DFT results

1. amorphous TeO2, reaction Te-O + H2O → Te-OH + H-O of one molecule with one Te-O bond, lowest found in a search over such bonds: r²SCAN+rVV10 (remark: this method missed its lab check on reaction energies; a learned potential made the glass; the attacked bond doesn't fully break) overall reaction energy from the free gas molecule and guest-free glass to the product (negative if downhill) -0.68 eV
2. gas-phase reaction GeH(NH<sub>2</sub>)<sub>3</sub> + NH<sub>3</sub> → Ge(NH<sub>2</sub>)<sub>4</sub> + H<sub>2</sub>: ωB97M-V//ωB97X-D3(BJ) (remark: this method missed its lab check on activation energies) enthalpy barrier at 298 K with respect to the free reactants on the singlet potential energy surface 153.8 kJ mol⁻¹
3. Ir/Re(0001) (single adatom, B step, triangular microfacet): PBEsol (remark: the same calculation in r2SCAN+rVV10 missed its lab check on metal adatoms) adsorption energy at the step foot, relative to the free atom (negative = bound) -8.366 eV
4. the gas-phase ligand exchange MoO2F2 + BCl3 → MoO2ClF + BCl2F: transition-state theory with Eckart tunneling on ωB97M-V//ωB97X-D3(BJ) (remark: not checked against measurements) log10 of the per-collision reaction probability at 100 °C in the high-pressure limit -6.7, log10 of the per-collision reaction probability at 200 °C in the high-pressure limit -6.4, log10 of the per-collision reaction probability at 300 °C in the high-pressure limit -6.1, log10 of the per-collision reaction probability at 400 °C in the high-pressure limit -5.9
5. amorphous indium gallium oxide with an atomic In:Ga ratio of 2:1, O atom (bonded to 3 In; 3.11 Å from the defect) at an O vacancy holding one H (charge +1; as H on metal; the missing O was bonded to 2 In and 1 Ga; nearest metals Ga at 1.9 Å, In at 2.1 Å, In at 2.2 Å, In at 3.4 Å and In at 3.6 Å): LAK on r²SCAN geometries (remark: such values missed their lab check; a learned potential made the glass) ¹⁷O quadrupole coupling constant (C_Q) 3.08 MHz
6. wurtzite zinc oxide (space group P6<sub>3</sub>mc, no. 186), Ga<sub>Zn</sub>–N<sub>O</sub> pair, charge +1, spin 1/2, about Cs symmetry, nucleus: N with 1 Ga at 1.89 Å and 3 Zn at 1.99 to 2.15 Å, part of the defect and with the most spin: HSE06 a<sub>iso</sub>(¹⁴N) 20.8 MHz, dipolar hyperfine coupling T of ¹⁴N (A∥ = A<sub>iso</sub> + 2T) 32.7 MHz, ¹⁴N NQCC 5.35 MHz, η 0.28, net spin within the atom's Voronoi cell 0.713 electrons, s-orbital spin population in the atom's PAW sphere 0.017 electrons
7. O_i in a-In-Ga-Zn-O (In:Ga:Zn = 2:1:2), at a site where it rests at charge 0 as a peroxide ion, with O bonded to Ga at 1.88 Å, In at 2.24 Å, and O bonded to In at 2.19 Å, In at 2.24 Å: DD-PBE0 (remark: a learned potential made the glass; not checked against measurements, and a related check on crystals missed; a single hole may be bound too weakly; one site in one model; includes a lasting rearrangement of the glass; a lower form of another sort isn't counted) (0/1−) acceptor level below the conduction band 0.68 eV, (1−/2−) double acceptor level below the conduction band 1.67 eV, (0/1−) acceptor level above the valence band 2.42 eV, (1−/2−) double acceptor level above the valence band 1.43 eV
8. β-Si3N4(0001) with 6.0 NH2 and 6.0 NH per nm², N atom (in C2H7NSi; bonded to 2 C and Si) of the adsorbed product of the step N-SiH(NMe2)2* + H → N-SiH(NMe2)* + HNMe2 (earlier: SiH(NMe2)3 binds at N-H and loses NMe2 as HNMe2), coverage 0.67 per nm²: r²SCAN ΔSCF on r²SCAN+rVV10 geometries (remark: its lab check passed, but had no case like this; the product may have lower forms) N 1s binding energy (referenced to the vacuum level of the adsorbate-free surface, calibrated to one measured line) 402.75 eV, N 1s relative binding energy (substrate line set to zero) 2.33 eV, N 1s initial-state shift vs. the substrate line 1.77 eV, final-state contribution to the N 1s core-level shift relative to the substrate peak 0.56 eV
9. regular O atom (as a self-trapping site) near the interface of SiO2 on the polar faces of 4H-SiC, 0.9 Å into the amorphous SiO2 from interface 1, the Si face, (0001), of 4H-SiC against SiO2, at a site bonded to 2 Si: TASK (remark: one site in one model; shallow levels aren't counted) energetically favoured defect charge q throughout the energy gap of 4H-SiC 0.00 e
10. reaction Ru(dmpd)2* → Ru(dmpd)* + dmpd* on Ru(0001) precovered with 7.5 O per nm², 1.59 nm² cell, dmpd: 2,4-dimethylpentadienyl: RPBE//rev-vdW-DF2 (remark: the barrier may be far too high, as the path may not begin at the reactant's lowest pose; any barrier to entering the layer is left out; DFT didn't follow the whole path; the saddle is mainly another motion than the bond's breaking) E<sub>TS</sub> relative to the gas-phase reactant 2.78 eV
11. amorphous HfO2 with 6.7 F per nm², surface Hf atom (bonded to 3 O and 3 F, and to As of the adsorbate; 2.7 Å below the adsorbate-free surface's top heavy atom) beside intact adsorbed AsH3, coverage 0.84 per nm²: r²SCAN ΔSCF on r²SCAN+rVV10 geometries (remark: its lab check passed, but had no case like this; one small patch, and a learned potential made the glass; the surface is metastable, as it has a lower form; its calibration, in a metal, may not carry over; a bond of the surface opens; less sure for a transition metal in a compound) Hf 4f7/2 binding energy (referenced to the vacuum level of the adsorbate-free surface, calibrated to one measured line) 22.50 eV
12. zincblende SiGe, Ni<sub>Si</sub>, an ordered alloy, charge -1, spin 1/2, about Cs symmetry, nucleus: Si with 4 Ge at 2.40 to 2.43 Å, 3.71 Å from the atom with the most spin, mean of 2 alike: PBEsol on HSE06 geometries (remark: not the lowest state that a search found; not HSE06's ground state) net spin within the atom's Voronoi cell 0.016 electrons
13. amorphous Ga-Zn oxide (Ga:Zn = 2:1), O atom (bonded to 2 Ga and 1 Zn; 3.88 Å from the defect) at interstitial H (charge +1; as a hydroxyl; nearest metals Ga at 2.3 Å, Zn at 2.5 Å, Zn at 2.5 Å, Ga at 2.9 Å and Ga at 3.1 Å): LAK on r²SCAN geometries (remark: such values missed their lab check; a learned potential made the glass) ¹⁷O quadrupole coupling constant (C_Q) 4.88 MHz
14. electron-induced fragmentation of a free AsCl<sub>2</sub>(NiPr<sub>2</sub>) molecule into AsCl<sub>2</sub> + NiPr<sub>2</sub>⁺ + 2e⁻ with the ion in a rearranged structure: B2GP-PLYP-D3(BJ)//ωB97X-D3(BJ) (remark: not checked against measurements) thermochemical threshold at 0 K 7.19 eV
15. rhodium (space group Fm-3m, no. 225), (311) cleavage, cut between atomic planes 1.15 Å apart: r2SCAN (remark: r2SCAN probably overstates the clean faces' magnetism) maximum local magnetic moment at a rigid opening of 1.4 Å 0.46 μ_B, maximum local magnetic moment at a rigid opening of 1.9 Å 0.62 μ_B, maximum local magnetic moment at a rigid opening of 2.6 Å 0.70 μ_B, maximum local magnetic moment at a rigid opening of 3.6 Å 0.71 μ_B, maximum atomic moment m<sub>max</sub> in the large-separation limit of rigid cleavage 0.70 μ_B
16. (101)-oriented alpha-cristobalite SiO<sub>2</sub> with 4.9 Q3 Si-OH surface sites per nm², band of the Si-O stretch of OH bonded to Si (mixed with the bend of OH bonded to Si; motion of the slab's own bonds; 9 modes per cell) at the reacting site before the step O-H* + Hf(OMe)4 → O-Hf(OMe)3* + MeOH, 1.6 nm² cell: PBEsol (remark: not checked against measurements; rough, from few k-points) IR intensity per cell summed over both in-plane directions 1100 km/mol